Calculated properties

monoclinic As₄Ca₃Zn₂ in C2/m, no. 12, indium substitutional on zinc (InZn), on 1 of 8 sublattice sites by r2SCAN+D3(BJ)+SOC (remark: doubtful: it includes the strain energy of another functional's geometry) => substitution energy E_sub 0.41 eV
orthorhombic Sb₂SeTe₂ in Pnma, no. 62, neutral antimony vacancy defect (VSb) (2-fold site), 40-atom supercell, elemental reference states by DFT-HSE06 (remark: doubtful: it includes the strain energy of another functional's geometry) => formation enthalpy 2.10 eV
tetragonal Cu₄Ni₄Pt in I4/mmm, no. 139 by EAM (force field) => elastic tensor component C44 106.7 GPa, polycrystalline Poisson's ratio ν (Hill average) 0.315, polycrystalline longitudinal elastic wave velocity vl 4.887 km/s, transverse sound velocity vt of the polycrystalline aggregate 2.541 km/s, ΘD (elastic) 376.3 K
monoclinic CuGa₅Te₈ in C2, no. 5, antimony substitutional on tellurium (SbTe) (site 1 of 4), on 1 of 24 sublattice sites by PET-MAD-S 1.6 (machine-learned potential) => substitution energy E_sub 0.78 eV
trigonal BrCuINa(112̄0) slab in P3m1, no. 156, slab thickness = 8.7 Å by DFT-PBEsol => valence band maximum below the vacuum level 4.59 eV
trigonal H₆K₂Si(112̄0) slab, slab thickness = 10.6 Å by DFT (LDA) => electron affinity 2.46 eV
rhombohedral Mo₃PtS₄Te₄ in R3m, no. 160 by WC => DOS within ~0.4 eV of EF 0.365 states/eV per atom
TlCuMnSe2 in I-4m2, In substituting for Mn, 1 in 5 by GAM (remark: not the ground state; doubtful: it includes the strain energy of another functional's geometry) => substitution energy E_sub 1.28 eV
orthorhombic Ca₃O₄Zn in Pmn2₁, no. 31 by DFT-PBEsol => theoretical maximum bandgap in the neighbourhood of the Fermi energy 2.465 eV, theoretical ε(lowest unoccupied) − ε(highest occupied) 2.465 eV
CdHgZn4S6 in P3m1, neutral H interstitial, 36-atom cell by DFT-r2SCAN (remark: doubtful: the moment doesn't fit the electron count, so bands are partly filled on this k-mesh) => net spin magnetic moment per cell 0.881 μB, largest atomic spin magnetic moment 0.164 μB
V2Al3 in P4132, (001) surface, 10.0 Å film by DFT-PBEsol => workfunction 4.24 eV
rhombohedral S₂Sc₄Se in R3̄m, no. 166 by WC => DOS within ~0.4 eV of EF 0.656 states/eV per atom
tetragonal NpRu₂Si₂(100) slab in I4/mmm, no. 139, slab thickness = 6.2 Å by DFT-PBEsol => net magnetic moment μ 0.76 μ_B/atom
TiSn3S2Se6 in P3m1 by r2SCAN+D3(BJ) => cell length a 3.722 Å, c lattice constant 24.43 Å
monoclinic MgNi₆Ti₅ in C2/m, no. 12, hafnium substitutional on titanium (HfTi) (site 2 of 3), on 1 of 10 sublattice sites by BEEF-vdW (remark: doubtful: it includes the strain energy of another functional's geometry) => substitution energy E_sub -0.03 eV
monoclinic Ca₂InIr₂Sn₃ in Cm, no. 8, neutral calcium vacancy defect (VCa) (next to 3 In, 3 Ir and 7 Sn), 32-atom host supercell by DFT-r2SCAN => mean outward relaxation of the nearest neighbours around the defect -0.041 Å, maximum host-atom displacement 0.092 Å